Calculated properties

[r2SCAN+rVV10 and r2SCAN] Na8SnSb4 (Fd-3m): polaron-renormalized hole effective mass = 2.2 m_0
[r2SCAN with spin–orbit coupling] aluminum molybdate (Al2Mo3O12) (Pbcn), p-type carriers: peak relaxation-time-normalized power factor at 600 K = 9.6 ×10¹⁰ W/(m K² s), peak relaxation-time-normalized power factor at 900 K = 11 ×10¹⁰ W/(m K² s)
[HSE06 with spin–orbit coupling] InAs0.875Sb0.125/InAs0.5Sb0.5 on InAs(110): VBO (InAs0.875Sb0.125 − InAs0.5Sb0.5) = -0.351 eV, calculated band gap Eg of InAs0.5Sb0.5 = 0.142 eV
[r2SCAN] amorphous Sr0.7Al0.3O0.84N0.21 on 4H-SiC (remark: a learned potential made the glass): gate dielectric density = 4.098 g/cc, optical permittivity of the dielectric = 3.549
[r2SCAN] UIr (Cmcm): principal EFG component Vzz at the Ir site = -20.1 ×10²¹ V/m², asymmetry parameter of the electric field gradient at Ir = 0.76, magnitude of CQ(Ir) = 396 MHz, position of the highest-frequency peak in the iridium NQR spectrum = 216 MHz
[r2SCAN+U] Bi2NiPtO6 (R3): Bi root mean square displacement (1D RMSD) at 298 K = 0.078 angstrom, Ni root mean square displacement (1D RMSD) at 298 K = 0.072 angstrom, Pt root mean square displacement (1D RMSD) at 298 K = 0.059 angstrom, O root mean square displacement (1D RMSD) at 298 K = 0.086 angstrom
[r2SCAN] La4Ir2Pt (I-42d): magnitude of CQ(Ir) = 608 MHz, position of the highest-frequency peak in the iridium NQR spectrum = 307 MHz, principal EFG component Vzz at the Pt site = -27.3 ×10²¹ V/m², asymmetry parameter of the electric field gradient at Pt = 0.00
[r2SCAN] Sc2IrPt3Ge4 (P-4m2): principal EFG component Vzz at the Ir site = -4.54 ×10²¹ V/m², asymmetry parameter of the electric field gradient at Ir = 0.00